compound  symmetry  system  method  remark  formation energy per atom [eV per atom]  observed
Nb$_{2}$PdS$_{3}$Se$_{3}$  #8  free-standing 2D crystal, 1 layer  PET-MAD-S 1.6 (machine-learned potential)  doubtful: it includes the strain energy of another functional's geometry  -0.89  -
SnGe$_{2}$  #156  -  DFT (PBE)  doubtful: it includes the strain energy of another functional's geometry  0.05  -
Sn$_{2}$TiO$_{6}$  #21  -  DFT (PBEsol)  -  -1.89  -
Nb2O5  Cmmm  -  SevenNet-l3i5 (machine-learned potential)  -  -2.51  Nb2O5 (phase not stated): formation enthalpy = -454 kcal/mol, or -2.81 eV/atom (298 K)
ZrTiSi2  Pmc21  -  SevenNet-l3i5 (machine-learned potential)  -  -0.83  -
aluminium oxide (Al$_{2}$O$_{3}$)  #148  -  DFT (PBE)  doubtful: it includes the strain energy of another functional's geometry  -2.91  Al2O3 (α (corundum), R-3c): formation enthalpy = -1669.8 kJ/mol (298 K)
Sn3SiGe5C9  P31m  -  PBE+SOC  doubtful: it includes the strain energy of another functional's geometry  0.52  -
ordered InGa$_{0.5}$Al$_{0.5}$BAs$_{3}$  #8  -  DFT (PBEsol)  -  -0.04  -